RhAl (Pm-3m), Ru on Rh's site / RPBE (remark: not checked against measurements) / E_f − E_f,min for Ru sites, Rh-rich limit bounded by zero native defect formation energy: 0.00 eV / E_f − E_f,min for Ru sites, Al-rich limit bounded by zero native defect formation energy: 0.00 eV / formation energy relative to the most stable Ru site, at the midpoint of the chemical potential range: 0.00 eV
Ru(0001), with a quarter layer of O in hcp hollows (2×2), surface Ru atom (bonded to 9 Ru, and to F of the adsorbate; 1.2 Å below the adsorbate-free surface's top heavy atom) beside adsorbed atomic F, coverage 0.99 per nm² / r2SCAN on r2SCAN+rVV10 geometries / atoms-in-molecules (AIM) charge on Ru in the ground state: 0.32 e / Bader charge of Ru with the core hole (hole charge included): 0.00 e
Y-doped rocksalt Ga0.75Sc0.25N with 4.17% of the cation sites substituted, unstressed, disorder represented by a single Ga34Sc12Y2N48 quasirandom cell / HSE06 on r2SCAN+rVV10 geometries (remark: not checked against measurements) / E_VBM − E_VBM(wurtzite), aligned at the anions: 0.60 eV / CBM relative to wurtzite CBM (aligned at the anions): -0.46 eV
adsorbed CHC on Si-terminated PtSi(011), with lattice axes ordered b < a < c, simulation cell of 1.58 nm² in the surface plane / rev-vdW-DF2 (remark: not checked against measurements; the surface itself rearranges; at best metastable in rev-vdW-DF2; a forced packing, past saturation) / average formation energy per adsorbate at a coverage of 11.4 nm⁻², relative to gas-phase CH4 and H2: 4.42 eV
gaseous TaCl4(dmp)⁻, doublet, anion of: tetrachloro(3-dimethylaminopropyl)tantalum / ωB97X-D3(BJ) / Hirshfeld charge of the tantalum atom: 0.43 e / min. signed Hirshfeld charge on one Cl atom: -0.32 e / highest net charge on an individual chlorine atom from Hirshfeld population analysis: -0.27 e / Hirshfeld charge on the 3-dimethylaminopropyl ligand: -0.24 e / Hirshfeld spin population on the Ta atom: 0.78 / minimum Hirshfeld atomic spin population ρs(Cl): 0.00
C2H2 adsorbed on Ir(111) precovered with 15.5 Zn per nm², 1.03 nm² cell / rev-vdW-DF2 (remark: this method missed its lab check on clean surfaces) / chemisorption or physisorption energy (negative if bound): -0.76 eV / E_ads − E_ads(clean surface), positive if weaker: 2.29 eV
surface obtained by adsorbing 3.4 HF per nm² on the bare (111) face of bixbyite-structured In2O3, lateral cell area of 1.78 nm² / r2SCAN+rVV10 (remark: a rebuilt layer, which a real surface needn't reach) / initial mean Bader charge of surface O later bonded to 1 added H: -1.24 e / q_O from Bader analysis, averaged over surface O with 1 bonded added H, after modification: -1.26 e / mean O–In back-bond length before modification, for back bonds that stay intact, surface O bonded to 1 of the added H: 2.140 Å / mean O–In back-bond length after modification, intact back bonds of surface O bonded to 1 added H: 2.262 Å
corundum (Al2O3), Nb atom occupying an Al lattice site (Nb(Al)), charge state +2, free-carrier scattering neglected, directionally averaged / r2SCAN + T-matrix and Boltzmann transport (remark: this method missed its lab check on dopants that give free carriers; the defect's scattering is probably a little low; may not be converged in the phonon mesh) / κL at 300 K with 1 × 10¹⁷ defects/cm³: 39.5 W/(m K) / lattice component of the thermal conductivity at 300 K with 1 × 10¹⁸ defects per cm³: 39.3 W/(m K) / lattice thermal conductivity at 300 K for a defect concentration of 1 × 10¹⁹ cm⁻³: 37.3 W/(m K) / κ_latt(300 K) at a defect concentration of 1×10²⁰ cm⁻³: 28.1 W/(m K) / κL at 300 K with 1 × 10²¹ defects/cm³: 13.8 W/(m K)
zinc blende AlN with Mg on 8.33% of the cation sites and Zr on 8.33% of the cation sites, stress-free, one quasi-random Al40Mg4Zr4N48 cell / HSE06 on r2SCAN+rVV10 geometries (remark: not checked against measurements) / energy relative to the wurtzite phase: 60.2 meV per formula unit
unsupported 5-cation-layer Hf0.5Zr0.5O2 (110) slab cleaved from the monoclinic P21/c phase, Hf planes alternating with Zr planes, no capping or adsorbates / r2SCAN+rVV10 (remark: not checked against measurements) / interlayer spacing between cation layers 1 and 2 (numbered from the surface with the higher vacuum level): 1.869 Å / interlayer spacing between cation layers 2 and 3 (numbered from the surface with the higher vacuum level): 1.602 Å / interlayer spacing between cation layers 3 and 4 (numbered from the surface with the higher vacuum level): 2.195 Å / interlayer spacing between cation layers 4 and 5 (numbered from the surface with the higher vacuum level): 1.310 Å
a-BN (sp²), reaction B-N + NH3 → B-NH2 + H-N of one molecule with one B-N bond, one bond chosen for a low-lying TS, d(B–N) = 1.48 Å, ∠B–N–B = 102° and 143° from this bond, 3 N on the attacked B, 3 B on the leaving N / r2SCAN+rVV10 (remark: the glass is a bond-switching model) / ZPE correction to the energy of the reactant complex (relative to the isolated molecule and pristine glass): 0.16 eV
otherwise H-covered 4H-SiC(0001), reaction SiH3* → SiH2* + H* (decomposition of an adsorbed fragment; the group's H moves to a surface Si atom that is two bonds from its site) at two neighbouring top atoms (Si-SiH3 and bare Si), 0.98 nm² slab cell / transition-state theory on r2SCAN+rVV10 (remark: this method missed its lab check on barriers) / log10 k (k in s⁻¹) at 1100 °C: 11.4 / log10 k (k in s⁻¹) at 1350 °C: 11.7 / log10 k (k in s⁻¹) at 1600 °C: 11.8
amorphous oxide with a metal composition of In:Ga:Zn = 1:1:4, O atom (bonded to 1 Ga and 3 Zn; 3.56 Å from the defect) at an O vacancy (charge +2; the missing O was bonded to 1 Ga and 3 Zn; nearest metals Zn at 1.8 Å, Zn at 2.3 Å, Zn at 2.3 Å, Ga at 2.3 Å and Ga at 3.2 Å) / HSE06 on r2SCAN geometries (remark: such values missed their lab check; a learned potential made the glass; includes a lasting rearrangement of the glass) / C_Q (e²qQ/h) of ¹⁷O: -3.91 MHz
Mo cluster with 4 atoms on Mo(110), best structure from the search, no reaction with the substrate / r2SCAN+rVV10 (remark: this method missed its lab check) / island binding energy per atom with respect to well-separated adatoms (> 0 if bound): 0.41 eV / ΔE for detaching one adatom to infinite separation on the surface: 0.82 eV / excess energy per atom relative to the bulk metal: 0.73 eV / energy released per atom on forming the adsorbed cluster from free gas-phase atoms (positive if exothermic): 5.26 eV / dissociation energy into adsorbed 2-atom and 2-atom clusters: 0.87 eV
Ni(CH3CH(CH3)NC(CH3)NC(CH3)CH3)(ads) on NiAl(110) (Al/Ni-terminated) / rev-vdW-DF2 (remark: this method missed its lab check) / formation energy referenced to solid Ni and gas-phase CH4, NH3 and H2: 6.90 eV
single gas-phase pair of neutral V and Ta atoms, lowest electronic state found, unrestricted calculation / scalar-relativistic PBE0 (remark: unlike r2SCAN's) / N↑ − N↓ at 0.35 Å separation: 0.00 / N↑ − N↓ at 1.8 Å separation: 2
substitutional Cl at the O site in a-InGaZnO with In:Ga:Zn = 10:1:1, O site, d(Ga–O) = 1.86, 1.87 Å and d(Zn–O) = 1.97 Å in the defect-free cell / HSE06 (relaxed in HSE06) (remark: a learned potential made the glass; not checked against measurements; one site in one model; includes a lasting rearrangement of the glass) / reaction energy ΔE for V_O (charge 0) + ½Cl2 → filled site (charge +1) with EF at the conduction band minimum (negative if favourable): -2.92 eV / reaction energy ΔE for V_O (charge +2) + ½Cl2 → filled site (charge +1) with EF at the conduction band minimum (negative if favourable): -1.11 eV
OH* + * → H* + O* on Si-terminated TaSi2(10-12), with * a surface site / harmonic transition-state theory on optB88-vdW//rev-vdW-DF2 (remark: the same calculation in rev-vdW-DF2 missed its lab check on barriers) / log10 of the forward rate constant in s⁻¹ at 200 °C: 6.4 / log10 of the forward rate constant in s⁻¹ at 300 °C: 7.5 / log10 of the forward rate constant in s⁻¹ at 400 °C: 8.4
H2PO4⁻-mediated Si–O bond scission in the SiO2 model cluster Si(OH)3-OSi(OH)3 in water, 3 extra explicit H2O, [etchant] = 1 M, associative pathway / ωB97M-V/SMD//B3LYP-D4 (remark: this method missed its lab check) / Gibbs free energy barrier at 25 °C (largest rise from the reactants or any preceding minimum): 65.9 kJ/mol / log₁₀(k_TST/s⁻¹) per bond (25 °C, [etchant] = 1 M): 1.3 / per-bond log_10(k_TST/L mol⁻¹ s⁻¹) at 25 °C in the dilute limit: 3.1
F on O's site in amorphous In-Ga-Zn oxide (In:Ga:Zn = 3:2:1), mean over sites, Fermi level at the conduction band minimum, against ½F2 and ½O2 / HISS (remark: a learned potential made the glass; not checked against measurements; some of its traps are shallow in r2SCAN, and may ionise in a larger cell) / defect formation energy, q = -1: 0.38 eV
interstitial O2 in a-InGaZnO with In:Ga:Zn = 2:3:1 / HSE06 (remark: a learned potential made the glass; not checked against measurements, and a related check on crystals missed) / site-to-site standard deviation of the 0/-2 thermodynamic transition level (sites beside voids): 0.16 eV / site-to-site standard deviation of the 0/-1 thermodynamic transition level (sites beside voids): 0.23 eV / site-to-site standard deviation of the -1/-2 thermodynamic transition level (sites beside voids): 0.26 eV
single gas-phase pair of neutral H and Y atoms, lowest electronic state found, unrestricted calculation / scalar-relativistic r2SCAN / N↑ − N↓ at 0.25 Å separation: 4 / N↑ − N↓ at 0.3 Å separation: 4 / N↑ − N↓ at 0.45 Å separation: 2 / N↑ − N↓ at 0.5 Å separation: 2 / N↑ − N↓ at 0.6 Å separation: 0.00 / N↑ − N↓ at 0.7 Å separation: 0.00
H atom loss from gaseous SiH(OH) to form Si(OH) / B2GP-PLYP-D3(BJ)//ωB97X-D3(BJ) (remark: not checked against measurements) / bond dissociation energy (BDE) at 0 K: 3.04 eV
amorphous Si3N4 with 4.3 NH2 and 4.3 NH per nm², tetrakis(ethylmethylamido)hafnium adsorbed, 2.33 nm² cell, gas at 10 Pa / transition-state theory on ωB97M-V//r2SCAN+rVV10 (remark: not checked against measurements; one patch of a glass that a learned potential made; the slab has a lower form) / log10 θeq of the intact molecule at 250 °C, neglecting reactions: -5.1